DFT results

| crystal | system | method | remark | activation barrier with respect to the separately adsorbed reactants [eV] |
|---|---|---|---|---|
| reaction Ir(MeCp)(cod)* + O* → Ir(cod)* + cyclo[C(CH3)CH(O)CHCHCH]* on Ir(100) | cod: 1,5-cyclooctadiene | r²SCAN+rVV10//rev-vdW-DF2 | the same calculation in rev-vdW-DF2 missed its lab check; the path may rise further; only an estimate, as no saddle converged; the top lies below the separated reactants or products | -0.17 |